Simulation summary

W5Ta4 (space group I4/mmm, tetragonal) by r²SCAN => mean atomic volume 16.7 Å³ per atom
VWS4 (space group Cm, monoclinic) by rev-vdW-DF2 => mean atomic volume 17.3 Å³ per atom
Be4RbP3 (space group C2/m, monoclinic) by r²SCAN => mean atomic volume 16.2 Å³ per atom
NiRh2Mg (space group I-4m2, tetragonal) by GGA-PBEsol => mean atomic volume 13.2 Å³ per atom
GaInCo4Fe2 (space group P4/mmm, tetragonal) by GGA-PBEsol => mean atomic volume 11.9 Å³ per atom
SnZnCs2TeSe3 (space group Cm, monoclinic) by r²SCAN => mean atomic volume 34.5 Å³ per atom
Ag4GaSnSb2 (space group Pmm2) by GGA-PBEsol => mean atomic volume 20.3 Å³ per atom
LiNaK4P2 (space group C2/m, monoclinic) by GGA-PBEsol => mean atomic volume 28.4 Å³ per atom
InCuPtMg (space group F-43m, cubic) by SevenNet-0 (machine-learned potential) => mean atomic volume 16.6 Å³ per atom
Na2KCsTe2 (space group P-3m1, trigonal) by MACE-MPA-0 (machine-learned potential) => mean atomic volume 38.2 Å³ per atom
ordered TaSe2.25S0.75 (space group Pm, monoclinic) by rev-vdW-DF2 => mean atomic volume 20.8 Å³ per atom
Hg4BeSe3S2 (space group Imm2, orthorhombic) by PET-OMAD-S (machine-learned potential) => mean atomic volume 24.6 Å³ per atom
Ba4N2BrI (space group C2/m, monoclinic) by GGA-PBEsol (remark: doubtful: it relaxed to a cell whose proportions differ from the given one's by over 8%) => mean atomic volume 29.3 Å³ per atom
Ta2Ru2C3 (space group P-1, triclinic) by r²SCAN => mean atomic volume 11.8 Å³ per atom
Bi4Te3SeS2 (space group Cm, monoclinic) by rev-vdW-DF2 => mean atomic volume 30.8 Å³ per atom
ordered PbS0.2Se0.8 (space group I4/m, tetragonal) by GGA-PBEsol => mean atomic volume 27.9 Å³ per atom
AgBa4Ge (space group C2/c, monoclinic) by r²SCAN => mean atomic volume 43.5 Å³ per atom
Co3Ir3WTa (space group Amm2, orthorhombic) by GGA-PBEsol => mean atomic volume 13.1 Å³ per atom
Ti2Ga3AlO10 (space group Cm, monoclinic) by MACE-MPA-0 (machine-learned potential) => mean atomic volume 11.3 Å³ per atom
CdSnHg2Se4 (space group Pmn21) by MACE-MPA-0 (machine-learned potential) => mean atomic volume 33.1 Å³ per atom
In6PSb5 (space group C2/m, monoclinic) by MACE-MPA-0 (machine-learned potential) => mean atomic volume 27.4 Å³ per atom
GaAlPtAg3 (space group Pm, monoclinic) by SevenNet-l3i5 (machine-learned potential) => mean atomic volume 16.8 Å³ per atom
Cu5Rh4 (space group I4/mmm, tetragonal) by DFT-LDA => mean atomic volume 12.2 Å³ per atom
In3MgSr (space group F222, orthorhombic) by r2SCAN+D3(BJ) => mean atomic volume 27.4 Å³ per atom
V2HgCdO6 (space group P1, triclinic) by PET-MAD-S 1.6+D3(BJ) (machine-learned potential) => mean atomic volume 14.8 Å³ per atom
Bi2In (space group P6/mmm, hexagonal) by r²SCAN => mean atomic volume 31.3 Å³ per atom
Ni4TaZr (space group F-43m, cubic) by PET-OMat-S (machine-learned potential) => mean atomic volume 13.4 Å³ per atom
B4P3N (space group Imm2) by GFN1-xTB (tight binding) => mean atomic volume 14.1 Å³ per atom
V9Te7Se (space group P1) by GGA-PBEsol => mean atomic volume 19.5 Å³ per atom
SnRh2Y3 (space group P4/mmm, tetragonal) by r²SCAN => mean atomic volume 22.2 Å³ per atom
Mo2Ta4C5 (space group C2, monoclinic) by PET-MAD-S 1.6 (machine-learned potential) => mean atomic volume 11.8 Å³ per atom
Sr6Se2Te3S (space group Cm, monoclinic) by HSE => mean atomic volume 33.5 Å³ per atom